We ran DFT-HSE06 on the N_O–B_Si pair in alpha-quartz silicon(IV) oxide (P3_221, No. 154) (charge 0, spin 1, about C1 symmetry, nucleus: O with 1 B at 1.42 Å and 1 Si at 1.60 Å, 2.43 Å from the atom with the most spin) (remark: the ground state is unsure; HSE06, which gave the structure, may spread the hole too far) and found that its isotropic hyperfine interaction with the oxygen-17 nucleus is -5.12 MHz, its b(¹⁷O) in A∥ = a + 2b is -2.79 MHz, its oxygen-17 quadrupole coupling constant (QCC) is -6.16 MHz, its electric field gradient asymmetry parameter is 0.12, its N↑ − N↓ in the atom's Voronoi cell is 0.031 electrons and its s-orbital spin population in the atom's PAW sphere is 0.002 electrons.
When an O atom (bonded to 1 In and 2 Zn; 2.96 Å from the defect) at an O vacancy holding one H (charge +1; as H on metal; the missing O was bonded to 2 Ga and 1 Zn; nearest metals Ga at 1.7 Å, Ga at 1.9 Å, Zn at 2.3 Å, Ga at 3.6 Å and In at 3.8 Å) in low-density amorphous InGaZnO4 (4.75 g/cm³) is calculated with DFT-r2SCAN (remark: not checked against measurements; a learned potential made the glass; without the cell's charged background, about 0.2 eV higher per unit of positive charge; with the core hole its sign may differ), the O 1s XPS binding energy shift (initial-state approximation) referenced to the mean of all O sites in the defect-free film is -0.19 eV and the initial-state chemical shift of the O 1s XPS binding energy from the same atom's defect-free value is 0.09 eV.
We ran r2SCAN on r2SCAN+rVV10 geometries on a free-standing (011)-oriented film of polar orthorhombic HfO2 (Pmn21, 8 cation layers thick) (indexed on a 3.4 × 5.1 × 3.8 Å cell, bare, faces named by its polarization as cut) (remark: not checked against measurements; the film left that phase as it relaxed, and what it became depends on the search; the phase may yet survive in DFT; a lower form may have been missed) and found that its slab energy in excess of the bulk crystal divided by the total area of both surfaces is 0.691 J m⁻², its relative energy ΔE referenced to monoclinic P21/c bulk is 242.2 meV per cation and its electron potential energy in vacuum outside the positive polar surface minus that outside the negative one is 0.00 eV.